Computed values

At the r2SCAN+rVV10 level, orthorhombic Ta<sub>4</sub>MoS<sub>10</sub> (Cmcm) shows a sliding energy barrier of 1.78 meV/Å^2 and a barrier height for layer gliding (at the higher-barrier gap where there are two) of 1.78 meV/Å^2.

According to r2SCAN+rVV10, InAsTe3 (P21/m) has a sliding energy barrier of 2.24 meV/Å^2.

At the DFT-r2SCAN level, 1T-titanium ditelluride (P-3m1) shows a sliding energy barrier of 1.55 meV/Å^2 and a barrier height for layer gliding (at the higher-barrier gap where there are two) of 1.55 meV/Å^2.

At the rev-vdW-DF2 level, orthorhombic SrAcRh (Pmmn) shows a sliding energy barrier of 16.22 meV/Å^2 and a barrier height for layer gliding (at the higher-barrier gap where there are two) of 16.22 meV/Å^2.

At the r2SCAN+D4 level, rhombohedral Sb<sub>2</sub>Se<sub>2</sub>S (R-3m) shows a sliding energy barrier of 1.94 meV/Å^2.

At the r2SCAN+rVV10 level, 3R-niobium disulphide shows a sliding energy barrier of 1.55 meV/Å^2 and a barrier height for layer gliding (at the higher-barrier gap where there are two) of 1.55 meV/Å^2.

At the DFT-r2SCAN level, rhombohedral CGT (CrGeTe<sub>3</sub>) (R-3) shows a sliding energy barrier of 0.81 meV/Å^2 and a barrier height for layer gliding (at the higher-barrier gap where there are two) of 0.81 meV/Å^2.

At the r2SCAN+D4 level, rhombohedral Bi<sub>2</sub>GeSe<sub>4</sub> (R3m) shows a sliding energy barrier of 2.57 meV/Å^2 and a barrier height for layer gliding (at the higher-barrier gap where there are two) of 2.57 meV/Å^2.

At the r2SCAN+rVV10 level, monoclinic copper chromium selenophosphate (CuCrP<sub>2</sub>Se<sub>6</sub>) (C2) shows a sliding energy barrier of 1.21 meV/Å^2 and a barrier height for layer gliding (at the higher-barrier gap where there are two) of 1.21 meV/Å^2.

According to r2SCAN+rVV10, trigonal Ba<sub>2</sub>ZrN<sub>2</sub> (P-3m1) has a sliding energy barrier of 0.68 meV/Å^2 and a barrier height for layer gliding (at the higher-barrier gap where there are two) of 0.68 meV/Å^2.